Calculated properties

When SiH2F2 on Ir(211) is calculated with r2SCAN+rVV10//rev-vdW-DF2 (remark: the same calculation in rev-vdW-DF2 missed its lab check on binding energies; some starts fell apart, so it may be short-lived), the harmonic Gibbs free energy of adsorption at 10 Pa and 200 °C is 0.64 eV, the harmonic Gibbs free energy of adsorption at 10 Pa and 300 °C is 0.85 eV and the harmonic Gibbs free energy of adsorption at 10 Pa and 400 °C is 1.06 eV.
When an anatase TiO2 supercell of 8 formula units with 1 Be and 2 Sb substituting for Ti (lowest in energy of the arrangements tried, cell shape and volume relaxed, space group P1, parent anatase cell axes with a ≤ b) is calculated with PBEsol (remark: the same calculation in r2SCAN+rVV10 missed its lab check), the frequency of the soft mode polarized along a is 283 cm-1, the soft-mode frequency (E ∥ b) is 97 cm-1, the soft-mode wavenumber along c is 256 cm-1, the relative weight of the soft mode in the phonon part of the permittivity (E ∥ a) is 0.13, the ratio of the soft-mode dielectric strength to the ionic permittivity along b is 0.12 and the c-axis soft-mode contribution normalized to the c-axis ionic dielectric constant is 0.11.
We ran optB88-vdW//r2SCAN+rVV10 on tetrakis(ethylmethylamido)hafnium adsorbed on a full inhibitor layer of (dimethylamino)trimethylsilane (bound by SiMe3(NMe2) + H* → SiC3H9* + C2H7N; 2.5 per nm²), less one molecule per cell, on a-HfO2 (6.7 OH/nm²) (A = 1.19 nm² per cell) (remark: not checked against measurements; crowded by its periodic images; one patch of a glass that a learned potential made) and found that its molecular E_ads, negative for exothermic adsorption is -1.57 eV.
We ran rev-vdW-DF2 on substitutional Ta on one Si site 4.4 Å below the Si-terminated (112) surface of tetragonal MoSi2 (remark: this method missed its lab check on pure metals) and found that its E_f(Ta_Si) with respect to solid Ta and Si is 1.57 eV.